Calculated properties

[r²SCAN] cubic BaCl2 (space group Fm-3m, #225), substitutional Na on the Ba site, 1 in 8: total magnetic moment per cell = 0.974 Bohr magnetons, largest atomic spin magnetic moment = 0.078 Bohr magnetons
[GGA-PBE] GaTe, Br substituting for Te in a sheet, 1 in 18: electron work function = 3.96 eV
[MACE-MPA-0 (machine-learned potential)] Cr3Ge2 (space group P-6m2, #187), substitutional Si on the Ge site (3-fold site), 1 in 12: substitution energy E_sub = -0.33 eV
[SCAN] Cd2HgSTe2 (space group Imm2, #44), (010) slab, 6.7 Å film (remark: doubtful: it includes the strain energy of another functional's geometry): surface energy γ = 0.26 J/m^2
[LDA] MgSnN2 (space group R3m, #160), (11-20) slab, 6.8 Å film: E_vac − E_VBM = 5.35 eV
[r²SCAN+rVV10] PtNiAl3 (space group P3m1, #156): wavenumber of the lowest-lying optical phonon at the Brillouin zone centre (negative if imaginary) = 155.3 cm-1
[HSE06@PBE] HfO2, (100)-oriented slab, about 8 Å thick, with S for the outermost O: computed Eg = 2.66 eV
[PW91] TiCu2Al (space group P4mm): N(E) within ~0.2 eV of EF = 0.652 states/eV per atom, average Fermi velocity = 3.599 10⁵ m/s
[GGA-PBE] CaMnFeP2 (space group I-4m2, #119), (100) slab, 3.8 Å film (remark: doubtful): N(E) within ~0.2 eV of EF = 1.259 states/eV per atom
[GGA-PBEsol] ordered Sb2S1.5Te1.5, atomically thin sheet: unit-cell parameter a = 4.043 Å, lattice parameter b = 6.970 Å, thickness t measured between outermost atomic centres = 7.191 Å
[r²SCAN] Na2ReI3Br3, sheet: E_vac − E_VBM = 6.57 eV
[HSE06@PBE] GeBiSbTe4, neutral Te vacancy (next to 3 Bi and 3 Ge) in a sheet, 28-atom cell (remark: doubtful): E_vac − E_VBM = 4.44 eV
[GGA-PBE] ordered Ga0.5Sc0.5N (space group R3m, #160), (11-20) slab, 6.6 Å film: E_vac − E_VBM = 4.25 eV
[LDA] NbSTe (space group R3m), sheet, 2 layers: N(E) within ~0.2 eV of EF = 1.049 states/eV per atom
[MACE-MPA-0 (machine-learned potential)] ordered Sn2SbBr0.25Cl0.75 (space group R-3m, #166): ΔEf = -0.31 eV/atom
[HSE] ScInN2 (space group P4/mmm), (110) surface, 11.5 Å film (remark: doubtful: the step to a band edge, which was taken from another method's bands, may not hold here): computed Eg = 0.80 eV
[PBE+D4] InGaN2 (space group P3m1), (11-20) surface, 6.7 Å film: E_vac − E_CBM = 4.55 eV
[GGA-PBE] Si2N2O (space group Cmc21), neutral N vacancy, 30-atom cell, from the pure elements (remark: doubtful): ΔEf = 5.39 eV
[HSE06@PBE] chalcopyrite LiInSe2 (space group I-42d, #122): computed Eg = 2.48 eV [experimental value: LiInSe2 (Pna21): band gap 2.86 eV]
[optB88-vdW] Hf3S4Se2 (space group P3m1, #156), neutral Se vacancy (site 1 of 2), 36-atom cell (remark: doubtful: the moment doesn't fit the electron count, so bands are partly filled on this k-mesh): total magnetic moment per cell = 0.737 Bohr magnetons, largest atomic spin magnetic moment = 0.092 Bohr magnetons
[GGA-PBE] In2Ga2P3As (space group R3m), (11-20) surface, 10.2 Å film: mean NN distance = 2.442 Å, film thickness measured between the outermost atomic centers = 9.193 Å, min. internuclear distance = 2.347 Å
[r²SCAN+D3(BJ)] Hf2Zr2NbN5 (space group R3m, #160), substitutional P on the N site (next to 3 Hf and 3 Nb), 1 in 20: substitution energy E_sub = 2.44 eV
[GGA-PBEsol] IrPd2NiGe2 (space group P-4m2, #115), (001) slab, 12.9 Å film: electron work function = 4.73 eV
[CHGNet 0.3.0 (machine-learned potential)] rock-salt TaC (space group Fm-3m), (001) surface, 6.7 Å film: surface energy γ = 0.66 J/m^2 [experimental value: TaC (phase not stated): mean surface energy 1.29 J/m² (1373 K)]